Computed values

A hydrogen-for-carbon substitution (HC) in zinc blende silicon carbide (charge state +1, off-site H (interstitial–vacancy-like), free-carrier scattering neglected, defect concentration 1×10²⁰ cm⁻³) was studied in HSE06 (partly with r2SCAN force constants) + T-matrix and Boltzmann transport (remark: the same calculation in r2SCAN missed its lab check on dopants that give free carriers; the defect's scattering is probably a little low; may not be converged in the phonon mesh; from a small supercell, whose images affect the defect strongly), where its reduction in lattice thermal conductivity at 300 K equals 66 % and its added lattice thermal resistivity Δ(1/κ_L) at 300 K equals 3.6 m K/kW.